Computed values

Hg8Ge (space group I4/mmm), on the lattice of Au8Ge by r²SCAN+rVV10+SOC (remark: doubtful) => electronic DOS in a window of about ±0.2 eV centered on the Fermi energy 0.250 states/eV per atom
ZrNI, 2D sheet, lattice fixed to that of UNI by GGA-PBEsol => ionization potential 5.99 eV
tetragonal CsZn₄P₂As (space group P4/mmm) by GGA-PBEsol => cell length a 4.062 Å, c-axis lattice parameter 10.38 Å, density 5.151 g/cm3, mean nearest-neighbour distance 2.583 Å
NiCuAl2 (space group Imm2) by GGA-PBEsol => volume 12.7 Å^3/atom
orthorhombic Co₆Sn₅Al (space group Cmmm), ferromagnetic (001) sheets with alternating magnetization by r2SCAN meta-GGA => volume 14.7 Å^3/atom
CsPo (space group P63/mmc) by GGA-PBEsol (remark: doubtful) => energy per atom referenced to the Pbam structure 1.230 meV per atom
KHCl2 (space group P21/m) by rev-vdW-DF2 => E_f -1.34 eV/atom
orthorhombic Au₆Cu₂Zn (space group Fmmm) by optB88-vdW => electronic DOS in a window of about ±0.2 eV centered on the Fermi energy 0.310 states/eV per atom
monoclinic As₄Se₂S₃ (space group C2/c), -2.4% uniaxial deformation along [100] by HSE06+D3(BJ) (remark: doubtful) => orientationally averaged effective hole mass (harmonic average) 0.424 m₀
AlTa4W5 (space group P4/mmm) by PET-OMAD-S (machine-learned potential) => volume 16.3 Å^3/atom
triclinic RbK₂Co₃F₉ (space group P1) by PBE+U => volume 14.8 Å^3/atom
CaZrPb2O6 (space group F-43m) by GGA-PBEsol => median ħω of optical transitions 5.874 eV
rhombohedral ordered In₀.₄Ga₀.₆As₀.₄Sb₀.₆ (space group R3m), under biaxial strain of +1.6% in the (0001) plane, other dimensions fixed by r2SCAN meta-GGA => mean nearest-neighbour distance 2.633 Å, shortest In–neighbor distance in the first coordination shell 2.667 Å, longest In bond length in the first coordination shell 2.839 Å
tetragonal NaCaIrH₆ (space group P4₂/mmc) by HSE06 hybrid DFT => E_f -0.63 eV/atom
CrAl5 (space group P-62m) by SCAN+rVV10 => volume 14.9 Å^3/atom
tetragonal HfPd₂In (space group P4/mmm) by DFT-LDA => electronic DOS in a window of about ±0.2 eV centered on the Fermi energy 0.505 states/eV per atom, mean magnitude of the group velocity on the Fermi surface 4.068 10⁵ m/s
YbPd2Pt (space group P4/mmm), +1.6% biaxial strain in the (001) plane, other dimensions held by r2SCAN meta-GGA => longest Yb bond length in the first coordination shell 2.948 Å
AlB2-type HfB₂, +2% uniaxial deformation along [0001] by TPSS => calculated E_gap 0.00 eV; vs expt.: unstrained HfB2 (P6/mmm): band gap = 0 eV (a metal, no gap)
monoclinic PtSnSe₃ (space group C2/m), [100], [010] shear strain component = +5.4% by GLLB-SC => orientationally averaged effective hole mass (harmonic average) 0.903 m₀
tetragonal AuH₄WNTe₄ (space group I-4) by SCAN => calculated minimum direct band gap 0.952 eV
rhombohedral KHfS₂ (space group R-3m) by HSE06 hybrid DFT (remark: doubtful: it includes the strain energy of another functional's geometry) => E_f -1.58 eV/atom
trigonal Lu₆O₆SeS₂ (space group P-31m) by r²SCAN-L => volume 15.7 Å^3/atom
rhombohedral VAu (space group R-3m) by r2SCAN meta-GGA => mean magnitude of the group velocity on the Fermi surface 3.470 10⁵ m/s, GH 45.11 GPa, Young's modulus (Voigt–Reuss–Hill average) 125.4 GPa, energy per atom referenced to the P21/m structure 230.7 meV per atom, Hill-averaged Poisson ratio 0.390, isotropic aggregate VP 4.323 km s⁻¹
rhombohedral TiSiC₂ (space group R3m), R3m atomic arrangement with 25% mixed pairs by r2SCAN meta-GGA => cell length a 3.185 Å, c-axis lattice parameter 31.99 Å, density 3.545 g/cm3, mean nearest-neighbour distance 1.936 Å
cubic Au₂CoSn (space group Fm-3m) by rev-vdW-DF2 (remark: not the ground state) => electronic DOS in a window of about ±0.2 eV centered on the Fermi energy 1.044 states/eV per atom, mean magnitude of the group velocity on the Fermi surface 2.845 10⁵ m/s, spin polarisation near the Fermi level -61.35 %, maximum spin magnetic moment on a single atom 1.512 μB
L12 PdCu3 (space group Pm-3m) by TPSS => electronic DOS in a window of about ±0.2 eV centered on the Fermi energy 0.383 states/eV per atom, mean magnitude of the group velocity on the Fermi surface 6.910 10⁵ m/s
tetragonal ZrNbC₂ (space group P4/mmm) by r2SCAN meta-GGA => volume 12.1 Å^3/atom
orthorhombic Al₈N₇As (space group Fmm2) by GW (G0W0@r²SCAN) => calculated E_gap 2.14 eV
monoclinic Zn₂HgSe₂Te (space group Cm) by WC => E_f -0.39 eV/atom
trigonal KMgIrCl₆ (space group P312), lattice fixed to that of RbMgIrCl₆ by DD-r²SCANH => calculated minimum direct band gap 5.739 eV, median ħω of optical transitions 12.68 eV
orthorhombic Sr₂CoO₃H (space group Immm) by r2SCAN meta-GGA => volume 12.1 Å^3/atom
LaSb2O4Cl (space group P4/mmm) by GGA-PBEsol => E_f -2.08 eV/atom